Computed values

monoclinic hafnium oxide [#14], boron in an interstitial position, net spin moment: 1 μB for charge -2, 0 μB for charge -3, metastable defect configuration for charge -3 / DD-r²SCAN (remark: one charge is never the lowest (negative U); such values missed their lab check) / structural relaxation energy of the q = -2 state from the atomic positions of the q = -3 state 1.06 eV / Huang–Rhys factor S for relaxation in charge state -2 from the geometry of charge state -3 31 / effective phonon energy ħΩ in charge state -2, along the -2/-3 configuration coordinate 28 meV / structural relaxation energy of the q = -3 state from the atomic positions of the q = -2 state 1.03 eV / Huang–Rhys factor S for relaxation in charge state -3 from the geometry of charge state -2 30 / effective phonon energy ħΩ in charge state -3, along the -2/-3 configuration coordinate 28 meV